DFT results

The reaction acetone → C3H5O* + H* (as an enolate) on amorphous Al₂O₃ surface with an OH density of 7.2 nm⁻² (lateral cell area 1.11 nm², under 10 Pa of gas) was studied in transition-state theory on rev-vdW-DF2//r2SCAN+rVV10 (remark: this method missed its lab check on sticking probabilities; a lower path may exist; includes a surface proton's move; one patch of a glass that a learned potential made; other bonds change too; the slab has a lower form; with estimated vibrations), where its log k (base 10, k in s⁻¹) for the surface reaction from the adsorbed state at 250 °C equals 3.3.

the Ni(NO)_ads → Ni_ads + NO_ads step on the Al/Ni-terminated NiAl(110) surface was studied in harmonic transition-state theory on RPBE//rev-vdW-DF2 (remark: an earlier saddle may be higher), where its log10(kf/s⁻¹) at 200 °C equals -0.5, its log10(kf/s⁻¹) at 300 °C equals 1.5, its log10(kf/s⁻¹) at 400 °C equals 3.0 and its log10 kb (s⁻¹ per site, unit coverages) at 300 °C equals 11.0.

Within LAK ΔSCF on r2SCAN geometries, an N atom (bonded to 6 Ti at 2.11 to 2.23 Å; 2.2 Å into the electrode from the electrode's outer plane) in a stack of metal-insulator-metal stack (amorphous ZrO₂, TiN(001) electrodes, O excess of 5.2 atoms/nm²) (remark: atoms' shifts narrowly missed their lab check; one small model of the interface) is found to have a N 1s core-electron binding energy (CEBE) from the Fermi level, with one-line calibration to experiment of 396.86 eV and a N 1s CLS vs. mean BE inside the electrode of -0.36 eV.

gaseous SiFBrI2⁻ (doublet, anion of: bromofluorodiiodosilane) was studied in ωB97X-D3(BJ), where its net Hirshfeld spin population at the Br site equals 0.07 and its Hirshfeld spin population per I atom equals 0.27.

H₂O* → OH* + H* on Ru(0001) precovered with 7.9 O/nm² (slab cell with a surface area of 1.02 nm²) was studied in rev-vdW-DF2 (remark: this method missed its lab check on clean surfaces' barriers), where its forward activation barrier from the adsorbed reactant equals 1.10 eV, its reverse barrier height, Eb,rev, from products at infinite separation on the surface equals 0.58 eV, its transition-state energy referenced to the vapour-phase reactant equals 0.35 eV and its ΔETS relative to the clean surface (gas-phase reference for both) equals 0.15 eV.

sphalerite-type Al₀.₆₇Sc₀.₃₃N with Mg and Ti occupying 8.33% and 8.33% of the cation sublattice, respectively (fully relaxed, single Al₂₄Sc₁₆Ti₄Mg₄N₄₈ SQS) was studied in r2SCAN+rVV10, where its mean Bader charge on Al atoms equals 2.48 e, its mean Bader charge on Sc atoms equals 1.86 e, its mean Bader charge on Mg atoms equals 1.69 e, its mean Bader charge on Ti atoms equals 2.01 e and its mean Bader charge on N atoms equals -2.17 e.

A surface Hf atom (bonded to 6 O, and to Cl of the adsorbate; 1.7 Å below the adsorbate-free surface's top heavy atom; one of 2 alike) beside the adsorbed product of the step O-H* + HfCl4 → O-HfCl3* + HCl on hydroxylated (1̄11) surface of monoclinic HfO₂ with 2.3 terminal and 2.3 bridging OH groups per nm² (0.76 nm⁻² coverage) was studied in r2SCAN ΔSCF on r2SCAN+rVV10 geometries (remark: its lab check passed, but had no case like this; the product may have lower forms; less sure for a transition metal in a compound), where its ΔEB(Hf 4f7/2) relative to the substrate line equals 0.14 eV, its initial-state contribution to the Hf 4f7/2 core-level shift relative to the substrate peak equals 0.12 eV and its final-state (screening) contribution to the Hf 4f7/2 binding energy shift from the substrate line equals 0.02 eV.

Within DFT-r2SCAN, (Mg, Ti)-codoped w-AlN with Mg on 16.7% and Ti on 16.7% of cation sites ((0001) film, 0% biaxial strain, one Al₃₂Mg₈Ti₈N₄₈ SQS, single-domain) (remark: the same calculation in r2SCAN+rVV10 missed its lab check) is found to have a clamped-film piezoelectric coefficient d33,f along the film normal of 6.98 pm/V.

an adlayer of CH3 on Mo/Si-terminated tetragonal MoSi2(110) (1.25 nm² cell) was studied in rev-vdW-DF2 (remark: the surface itself rearranges), where its electron work function at a surface coverage of 8.8 nm⁻² equals 4.20 eV, its q_Bader per adsorbate (average, 8.8 nm⁻²) equals -0.56 e, its electron work function at a surface coverage of 9.6 nm⁻² equals 4.25 eV, its q_Bader per adsorbate (average, 9.6 nm⁻²) equals -0.55 e, its electron work function at a surface coverage of 10.4 nm⁻² equals 4.12 eV and its q_Bader per adsorbate (average, 10.4 nm⁻²) equals -0.50 e.

Within DFT-r2SCAN, oxygen vacancy (V_O) in amorphous gallium zinc oxide with Ga:Zn = 2:1 (model 8 (168 atoms/cell), Fermi level at EC, reservoir ½O₂) (remark: a learned potential made the glass; not checked against measurements; corrected for the glass's own relaxation) is found to have a defect formation energy at the lowest-energy site, q = +2 of 3.15 eV.

the gas-phase reaction AlMe2(OiPr) + H2O → AlMe(OH)(OiPr) + CH4 was studied in transition-state theory on CCSD(T)//PBE0-D3(BJ) (remark: not checked against measurements; the reactants first form a complex; the barrier from the reactants' complex may be much higher), where its log10 of the effective first-order rate constant in s⁻¹ for 100 Pa of coreactant at 200 °C equals 2.2, its log10 of the effective first-order rate constant in s⁻¹ for 100 Pa of coreactant at 300 °C equals 2.2 and its log10 of the effective first-order rate constant in s⁻¹ for 100 Pa of coreactant at 400 °C equals 2.3.

the dissociative (e,2e) reaction of gas-phase CH₂ClI leading to neutral CH₂I and the Cl⁺ ion was studied in B2GP-PLYP-D3(BJ)//ωB97X-D3(BJ) (remark: this method's mean absolute error is over its lab check's limit), where its minimum energy thermochemically required for the reaction at 0 K equals 16.17 eV.

Within LAK ΔSCF on r2SCAN geometries, an O atom (of a hydroxyl; neighbours In at 2.10 Å (which has 4 O), In at 2.13 Å (5 O); H at 0.983 Å; 0.98 Å from the defect) at interstitial H (charge +1; as a hydroxyl; nearest metals In at 2.7 Å, In at 2.8 Å, In at 3.1 Å, In at 3.2 Å and In at 3.2 Å) in amorphous In2O3 (remark: a learned potential made the glass; includes a lasting rearrangement of the glass; without the cell's charged background, about 0.2 eV higher per unit of positive charge) is found to have a ΔEB(O 1s) with respect to the pristine-film O average of 2.04 eV.

Alᵢ in IGZO in R3m, rhombohedral was studied in DFT-r2SCAN (remark: the guest may have taken a host atom's site), where its Q_Bader(Al), q = +3 equals 2.58 e.

elemental silicon in Fd3̄m, cubic (under [100] uniaxial tensile stress) was studied in DFT-r2SCAN, where its energy relative to the unstrained structure at 30% tensile strain equals 678.5 meV/atom and its energy relative to the unstrained structure at 32.5% tensile strain equals 758.0 meV/atom.

Within RPBE//rev-vdW-DF2, Mo(110) with adsorbed cyclo-CCCCHCH(O)CH (remark: the same calculation in rev-vdW-DF2 missed its lab check; some starts fell apart, so it may be short-lived) is found to have a formation energy relative to H₂O(g), CH₄(g) and H₂(g) of 8.28 eV.